Calculated properties

Within HSE06-D3(BJ)//r²SCAN+rVV10, the etch step *Ga + *OH + HCl(g) → *Ga-Cl + H2O(g) (HCl turning OH into H2O; once the site has reacted with 1 HCl) on bare (010) surface of β-Ga2O3 (periodic slab with a lateral area of 1.37 nm²) (remark: not checked against measurements; a barrierless path may exist; a higher saddle may lie on the way; includes a rearrangement after desorption; the surface is metastable, as it has a lower form) is found to have an overall barrier (largest rise from any state to a later one, desorption included) of 1.32 eV.
The ligand transfer F* + In(CH3)3 → CH3* + InF(CH3)2, which hands CH3 to a top Hf atom (originally bonded to 6 F) on amorphous HfF4 (1.39 nm² cell) was studied in ωB97M-V//r²SCAN+rVV10 (remark: r2SCAN+rVV10 missed its lab check on barriers; no saddle was found; one site of one small amorphous model; the barrier from the intact adsorbed state is unknown), where its overall barrier (largest rise from any state to a later one, desorption included) equals 2.31 eV.
The reaction O-H* + O-SiH2(NEt2)* → (O)2SiH2* + HNEt2 (later ligand exchange; following O-H* + SiH2(NEt2)2 → O-SiH2(NEt2)* + HNEt2; the grafted Si is bonded to one O of the surface) on hydroxylated m-HfO2(-111) with 2.3 terminal and 2.3 bridging OH per nm² (periodic cell with a 1.31 nm² cross section) was studied in r²SCAN+rVV10 (remark: this method missed its lab check on barriers; other bonds change too; the path ends above the lowest product, and the step's own rise may be far lower), where its overall barrier (largest rise from any state to a later one, desorption included) equals 1.29 eV.